Simulation summary

| Formula | Space group | System | Theory | Remark | Result |
|---|---|---|---|---|---|
| Cu₂Sb | P4/nmm | neutral point defect V_Sb, simulation box of 24 atoms | SCAN | - | electronic DOS in a window of about ±0.4 eV centered on the Fermi energy 0.308 states/eV per atom |
| TiWCP | R3m | point defect As_P, 1 of 7 replaced | DFT-LDA | - | electronic DOS in a window of about ±0.4 eV centered on the Fermi energy 0.497 states/eV per atom |
| LaSn4 | Cmcm | - | DFT (PBEsol) | - | electronic DOS in a window of about ±0.4 eV centered on the Fermi energy 0.533 states/eV per atom |
| TaMoS₃Se | P3m1 | neutral point defect S_Ta, simulation box of 24 atoms | DFT (PBEsol) | - | electronic DOS in a window of about ±0.4 eV centered on the Fermi energy 0.157 states/eV per atom |
| fcc Au | - | - | DFT (r2SCAN) | doubtful | electronic DOS in a window of about ±0.4 eV centered on the Fermi energy 0.267 states/eV per atom |
| CaIn₂ | P6₃/mmc | - | DFT (PBE) | - | electronic DOS in a window of about ±0.4 eV centered on the Fermi energy 0.203 states/eV per atom |
| AlCu | P4/mmm | point defect Ag_Cu, +1.5% biaxial strain in the (001) plane, 1/16 doping | PBEsol+D3(BJ) | - | electronic DOS in a window of about ±0.4 eV centered on the Fermi energy 0.307 states/eV per atom |
| Fe₇Co | Im-3m | neutral point defect Fe_Co, simulation box of 32 atoms | DFT (r2SCAN) | - | electronic DOS in a window of about ±0.4 eV centered on the Fermi energy 0.610 states/eV per atom; spin polarization near EF -53.52 %; total spin magnetic moment of the cell 81.56 Bohr magnetons; maximum local spin moment 2.812 Bohr magnetons |
| NiAsSe | P2₁3 | - | DFT (r2SCAN) | - | electronic DOS in a window of about ±0.4 eV centered on the Fermi energy 0.478 states/eV per atom |
| TiVMo2O8 | P-1 | - | DFT (PBEsol) | - | electronic DOS in a window of about ±0.4 eV centered on the Fermi energy 0.605 states/eV per atom; spin polarization near EF 6.52 %; maximum local spin moment 0.503 Bohr magnetons |
| GaAlPSb | R3m | neutral point defect Ga_P, simulation box of 28 atoms | DFT (PBE) | - | electronic DOS in a window of about ±0.4 eV centered on the Fermi energy 0.217 states/eV per atom |
| alpha-Co | P6₃/mmc | point defect Pt_Co, 1 of 36 replaced | DFT (PBEsol) | - | electronic DOS in a window of about ±0.4 eV centered on the Fermi energy 0.953 states/eV per atom; spin polarization near EF -50.02 %; total spin magnetic moment of the cell 56.69 Bohr magnetons; maximum local spin moment 1.687 Bohr magnetons |
| Th₈Cd₃Cu | P422 | - | DFT (r2SCAN) | - | electronic DOS in a window of about ±0.4 eV centered on the Fermi energy 1.107 states/eV per atom; ΔH_mix relative to Th₂Cu (I4/mcm) and Th₂Cd (I4/mcm) 20.06 meV/atom |
| Ta₂WMoS₈ | Pmm2 | neutral point defect V_S (next to 2 Mo and 1 Ta), simulation box of 24 atoms | PBE+D3(BJ) | doubtful | electronic DOS in a window of about ±0.4 eV centered on the Fermi energy 0.443 states/eV per atom |
| Co₃Cu₃Cd₂N₂ | P-4m2 | - | revPBE | - | electronic DOS in a window of about ±0.4 eV centered on the Fermi energy 0.599 states/eV per atom; spin polarization near EF -46.05 %; maximum local spin moment 1.008 Bohr magnetons |
| Zr₂TaNbN₄ | Pmm2 | point defect Sc_Zr (site 1 of 2), 12.5% Sc-doped | DFT (PBEsol) | - | electronic DOS in a window of about ±0.4 eV centered on the Fermi energy 0.341 states/eV per atom |
| NbMoS₄ | P-6m2 | point defect Sb_S (next to 3 Nb), 6.25% Sb-doped | GFN1-xTB (tight binding) | doubtful: it relaxed to a cell whose proportions differ from the given one's by over 8% | electronic DOS in a window of about ±0.4 eV centered on the Fermi energy 0.612 states/eV per atom |
| TiNbSi₄ | Amm2 | neutral point defect V_Si (site 2 of 4), simulation box of 30 atoms | DFT (PBE) | - | electronic DOS in a window of about ±0.4 eV centered on the Fermi energy 0.339 states/eV per atom |
| TaNb₅As₃P₃ | Cm | - | LAK | - | electronic DOS in a window of about ±0.4 eV centered on the Fermi energy 0.211 states/eV per atom |
| TaNb₃Co₈ | P-4m2 | point defect Ti_Nb (next to 12 Co and 4 Nb), 1 of 6 replaced | PW91 | - | electronic DOS in a window of about ±0.4 eV centered on the Fermi energy 1.423 states/eV per atom |
| Zr₄MoC₅ | R-3m | point defect W_Zr (site 1 of 2), 1 of 12 replaced | DFT (PBE) | - | electronic DOS in a window of about ±0.4 eV centered on the Fermi energy 0.283 states/eV per atom |
| AgCu5Sn2 | Amm2 | - | DFT (PBEsol) | - | electronic DOS in a window of about ±0.4 eV centered on the Fermi energy 0.262 states/eV per atom; arithmetic mean of the Voigt and Reuss shear moduli 40.42 GPa; polycrystalline Young's modulus (Hill) 109.2 GPa |
| fluorite-type Al2Cu | Fm-3m | - | DFT-LDA | - | electronic DOS in a window of about ±0.4 eV centered on the Fermi energy 0.269 states/eV per atom |
| FeB-type HfSi | - | neutral point defect V_Si, simulation box of 32 atoms | optB88-vdW | - | electronic DOS in a window of about ±0.4 eV centered on the Fermi energy 0.416 states/eV per atom |
| LaPd₂Sb₂ | P4/nmm | point defect Ge_Sb (5-fold site), 12.5% Ge-doped | DFT (r2SCAN) | - | electronic DOS in a window of about ±0.4 eV centered on the Fermi energy 0.412 states/eV per atom |
| HfZr₃CN₃ | Pmmm | point defect Ti_Hf, 1 of 4 replaced | revPBE | - | electronic DOS in a window of about ±0.4 eV centered on the Fermi energy 0.312 states/eV per atom |
| Ni₁₁Ge₂Te₄ | P4mm | - | r²SCAN+rVV10 | - | electronic DOS in a window of about ±0.4 eV centered on the Fermi energy 0.611 states/eV per atom |
| NbP | P63/mmc | - | LAK | - | electronic DOS in a window of about ±0.4 eV centered on the Fermi energy 0.436 states/eV per atom |
| La₂Sb | I4/mmm | neutral point defect Hᵢ, simulation box of 30 atoms | RPBE | - | electronic DOS in a window of about ±0.4 eV centered on the Fermi energy 1.045 states/eV per atom |
| ZrTaNbMo3C6 | Pm | - | PW91 | - | electronic DOS in a window of about ±0.4 eV centered on the Fermi energy 0.424 states/eV per atom |
| SrMn₂As₂ | P-3m1 | neutral point defect As_Mn, biaxially strained by -1.6% in the (0001) plane (ordered-cell indices), supercell of 30 atoms | DFT (PBE) | - | electronic DOS in a window of about ±0.4 eV centered on the Fermi energy 0.324 states/eV per atom; spin polarization near EF -14.37 %; total spin magnetic moment of the cell 3.207 Bohr magnetons; maximum local spin moment 3.510 Bohr magnetons |
| B2 NiGa | Pm-3m | - | DFT (r2SCAN) | - | electronic DOS in a window of about ±0.4 eV centered on the Fermi energy 0.431 states/eV per atom |